r2SCAN+rVV10 gives a Zr atom (in C6H18N3Zr; bonded to 3 N, and to 2 N of the surface) of the adsorbed product of the step N-H* + Zr(NMe2)4 → N-Zr(NMe2)3* + HNMe2 on α-cristobalite SiO2(101) with a surface NH2 density of 4.9 nm⁻² (adsorbed at a surface density of 0.61 × 10¹⁴ per cm²) (remark: one of several forms of this termination; the surface is metastable, as it has a lower form; the product may have lower forms) a shortest Zr-N bond distance of 2.07 Å, a longest Zr–N bond of 2.09 Å, a shortest Zr–N_surf bond distance of 2.13 Å, a d_max(Zr–N_surf) of 2.61 Å and a vertical offset Δz from the highest non-H atom of the pre-adsorption surface of 1.5 Å.